the aqueous cleavage of the Hf-O bond of HfF3-OHf(OH)3 (a cluster model of HfO2) by water, 3 further explicit waters, in pure water, hydrolysis / ωB97M-V/SMD//B3LYP-D4 (remark: this method missed its lab check; includes the metal's uptake of water; the metal may hold too few waters; forms with a further bridge, which can be much lower, were left out) / reactant-complex free energy at 25 °C, referenced to the free reactants: -142.3 kJ mol⁻¹ / G(TS) − ΣG(isolated reactants) for Hf–O bond cleavage at 25 °C: -78.5 kJ mol⁻¹ / G(product complex) − G(separated reactants) at 25 °C: -94.4 kJ mol⁻¹
the gas-phase oxidative addition Ir(acac)(CO)2 + HBr → IrH(acac)Br(CO)2, acac: acetylacetonate / r2SCAN-D4//ωB97X-D3(BJ) (remark: the same calculation in ωB97M-V missed its lab check on transition metals' reaction enthalpies; the path may end in a higher isomer of the product) / ΔH_rxn at 298 K: -66.5 kJ mol⁻¹
CO* → C* + O* on CO-precovered Mo(321) (9.0 CO/nm²), 1.11 nm² cell / r2SCAN+rVV10//rev-vdW-DF2 (remark: the same calculation in rev-vdW-DF2 missed its lab check on clean surfaces' barriers; the layer has a lower arrangement that the search missed; the surface itself rearranges; counts from the reactant's rearranged layer; the search may have missed a lower arrangement of the layer; any barrier to entering the layer is left out; no saddle was found on the path) / apparent barrier along the proposed path, referenced to the gas-phase reactant: -1.29 eV
the aqueous cleavage of the Si-O bond of SiF3-OSiH3 (a cluster model of SiO2) by HF, 6 further explicit waters, etchant at 1 mol/L, associative path / LC-ωPBE-D3(BJ)/SMD//B3LYP-D4 (remark: this method missed its lab check; the change with temperature is unreliable; rough, as its top isn't a saddle) / log₁₀(k_TST/s⁻¹) per bond (80 °C, [etchant] = 1 M): 6.3
gas-phase addition reaction of WOF₄ with BCl₃ giving W(BCl₂O)ClF₄ / PBE0-D3(BJ)//ωB97X-D3(BJ) (remark: not checked against measurements) / 298 K activation enthalpy for the singlet channel measured from the separated-reactant asymptote: 50.9 kJ mol⁻¹
gas-phase dissociation CoCp(thf)⁺ → CoCp + THF⁺, thf: tetrahydrofuran / ωB97M-V//ωB97X-D3(BJ) (remark: not checked against measurements) / dissociation energy D_0: 4.78 eV
HfO₂(1̄11) (monoclinic, chlorinated surface, 9.2 Cl/nm²), reaction Hf(OH)2* + 2 Cl* → Hf vacancy + HfCl2(OH)2(g) at a top Hf atom (originally bonded to 4 O and 3 Cl), 1.31 nm² cell / rev-vdW-DF2//r2SCAN+rVV10 (remark: not checked against measurements; a state may be metastable; includes the strain of a crowded layer; may include a rearrangement of the surface) / desorption energy (E_des) of the etch product: 2.61 eV
O-doped 3C-SiC (F-43m) with 3.12% of the C sites substituted (1.5×10²¹ cm⁻³), periodic array of neutral dopants, at the undoped r2SCAN lattice, site symmetry 3m, no spin-orbit coupling / TASK on r2SCAN geometries (remark: not checked against measurements; another form is close in energy, and other methods may prefer it) / number of conduction-band electrons per donor: 2
amorphous gallium zinc oxide with an atomic Ga:Zn ratio of 1:1, O atom (bonded to 1 Ga and 3 Zn at 1.91 to 2.17 Å), defect-free, quenched sample 8 / LAK on r2SCAN geometries (remark: such values missed their lab check; a learned potential made the glass) / C_Q(¹⁷O): -2.83 MHz
the gas-phase reaction W(CO)5(CNMe) → W(CO)4(CNMe) + CO, CNMe: methyl isocyanide / a collision-limit estimate on ωB97M(2)//PBE0-D3(BJ) (remark: not checked against measurements) / common logarithm of an upper bound on the high-pressure-limit rate constant in s⁻¹ at 200 °C: -2.6 / common logarithm of an upper bound on the high-pressure-limit rate constant in s⁻¹ at 300 °C: 1.1 / common logarithm of an upper bound on the high-pressure-limit rate constant in s⁻¹ at 400 °C: 3.7
clean InP(110), etch step *In + *PH2 + HBr(g) → *In-Br + PH3(g) (HBr turning PH2 into PH3; once the site has reacted with 2 HBr), 1.47 nm² cell / r2SCAN+rVV10 (remark: the reference surface relaxed to a lower form) / Bader atomic charge of the reacting phosphorus atom in the transition-state structure: 0.69 e / Bader atomic charge of the reacting bromine atom in the transition-state structure: -0.12 e / Bader atomic charge of the reacting hydrogen atom in the transition-state structure: 0.14 e
Cl at the Mo(110)/bilayer graphene coincidence interface, one solute atom per 1.12 nm², matched at 16:22 surface cells, rotated by 6.2°, graphene strained by -0.1% and -2.6% / RPBE+D4 (remark: not checked against measurements; an idealized interface, with no sites tried inside the graphene; a lower, rearranged form isn't counted; its dispersion energy is unsure; its electronic state is unsure) / E_seg at the most favorable segregation site, relative to a substitutional site in bulk Mo (negative if bound): -3.31 eV
cobalt disilicide [Fm3̄m], (111) cleavage through a layer of substitutional Mn on Co sites, fluorite-type structure, 2.05 Mn per nm² or 1 per 4 primitive cells of the plane, neutral cell, cut between atomic planes 1.53 Å apart, with Si outermost on both sides / DFT-r2SCAN / decohesion energy for complete rigid separation: 3.374 J m⁻²
pristine (010) facet of β-phase Ga₂O₃, Cl atom (in Cl4Ta; bonded to Ta, and to Ga of the surface; Cl-Ta 2.71 Å, Cl-surface Ga 2.26 Å) of reacted TaCl5 (split into Cl4Ta (on Ga and O) and Cl (on Ga)), coverage 0.73 per nm² / HSE06 ΔSCF on r2SCAN+rVV10 geometries (remark: not checked against measurements; the surface is metastable, as it has a lower form; other products may be lower) / Cl 2p3/2 binding energy shift with respect to the mean Cl bonded to Ta in the free TaCl₅ molecule (5 atoms): -1.05 eV
abstraction reaction In(CH₃)₃ + O → In(CH₂)(CH₃)₂ + OH in the gas phase / PW6B95-D3(BJ)//ωB97X-D3(BJ) (remark: the same calculation in ωB97M-V missed its lab check on activation energies; the saddle lies below the separated products) / Δ‡H at 298 K (triplet PES, referenced to separated reactants): -57.7 kJ mol⁻¹
theta-Al2O3 [C2/m], N on O's site next to Si on Al's site, charge +1, spin 1/2, on the Al site with 4 O at a mean 1.77 Å and the O site with 3 Al at a mean 1.79 Å, about C1 symmetry, nucleus: O with 3 Al at 1.76 to 1.86 Å, 2.89 Å from the atom with the most spin / DFT-HSE06 / smallest-magnitude principal value of the ¹⁷O hyperfine tensor: 1.02 MHz / intermediate-magnitude principal value of the ¹⁷O hyperfine tensor: 1.05 MHz / ¹⁷O principal hyperfine coupling constant (largest in magnitude): -10.8 MHz / core-polarization contribution to the ¹⁷O isotropic hyperfine coupling constant: 3.00 MHz
*TiCl₃ → *TiCl₂ + *Cl on the Si/Ti-terminated Ti₅Si₃(0001) facet / harmonic transition-state theory on optB88-vdW//rev-vdW-DF2 (remark: the same calculation in rev-vdW-DF2 missed its lab check on barriers; the program warned about an electronic state) / 200 °C forward rate constant, log10(k/s⁻¹): 8.7 / 300 °C forward rate constant, log10(k/s⁻¹): 9.4 / 400 °C forward rate constant, log10(k/s⁻¹): 9.9 / log10 k_b (s⁻¹ per site, unit coverages) at 300 °C: 5.2
Al(C₂H₅)₂* + CuI* → Al(C₂H₅)₂I* + Cu* on Al/Cu-terminated η2-CuAl(001) (b < c < a setting) / r2SCAN+rVV10//rev-vdW-DF2 (remark: the same calculation in rev-vdW-DF2 missed its lab check) / activation barrier from reactants adsorbed at infinite separation: 0.88 eV
Cl-doped amorphous In-Zn-O (one Cl_O, In:Zn = 1:3), at an O site originally bonded to Zn at 1.92 Å, Zn at 1.96 Å, Zn at 1.99 Å, Zn at 2.02 Å / HISS (remark: a learned potential made the glass; not checked against measurements; one site in one model) / Fermi level, counted upwards from the conduction band minimum, at which the ion takes two electrons and parts into a neutral O vacancy and a distant ion (charge +1): 1.14 eV
ordered Hf₀.₅Zr₀.₅O₂ [Pc], Hf vacancy (V_{Hf}), net spin 0 μB at charge -2 and 1 μB at charge -3, in a metastable form at charge -3 / DFT-r2SCAN (remark: one charge is never the lowest (negative U); from an extrapolated curve; such values missed their lab check) / Franck–Condon relaxation energy in charge state -2 after a vertical transition from charge state -3: 1.73 eV / Franck–Condon relaxation energy in charge state -3 after a vertical transition from charge state -2: 4.11 eV
W bicrystal (bcc) with C interstitial at its asymmetric Σ27 (1 4̄ 1)/(1̄1 4̄ 5) boundary, 35.4°, site ranked 70 of 77 from the most stable by a learned potential, 0.78 solute atoms per nm² / PBEsol + Landauer transport (remark: the same calculation in r2SCAN missed its lab check on pure metals' clean boundaries) / excess specific resistance relative to the clean boundary: 0.034 fΩ m² / RA product: 1.40 fΩ m² / mean reflection coefficient for electrons arriving from the (1 4̄ 1) grain: 57.2 % / mean reflection coefficient for electrons arriving from the (1̄1 4̄ 5) grain: 56.3 % / G/A (Landauer): 0.4058 ×10¹⁵ S/m²
surface reaction CHCHCCHO(ads) + O(ads) → CHCHCCO(ads) + OH(ads) on Rh(100) / RPBE//rev-vdW-DF2 (remark: not checked against measurements) / Δ_rE for separately adsorbed species: -0.17 eV
hydroxylated rutile SnO2(110), with 4.7 terminal OH and 4.7 bridging OH per nm², reaction O-H* + WF6 → O-WF5* + HF (first ligand exchange), 1.29 nm² cell / HSE06-D3(BJ)//r2SCAN+rVV10 (remark: not checked against measurements; sensitive to the slab's thickness) / energy of reaction between isolated reactants and isolated products: -0.35 eV / best-site reaction energy including product desorption, from separated reactants to separated products (best of the sites found): -0.69 eV / ΔE_rxn from the separated reactants to the adsorbed products, prior to desorption: -0.96 eV / E_des of the gaseous product: 0.61 eV
IGZO [P2/m], Ir substituting for Ga (Ir_{Ga}), Ga and Zn ordered in rows, charge 0, spin 1, about Cs symmetry, nucleus: Zn with 4 O at 1.96 to 2.00 Å, 3.44 Å from the atom with the most spin, mean of 2 alike / r2SCAN on HSE06 geometries (remark: the isotropic part lacks core polarization) / ⁶⁷Zn Fermi contact parameter a: 4.74 MHz / axial hyperfine parameter b(⁶⁷Zn) (where A∥ = a + 2b): 0.61 MHz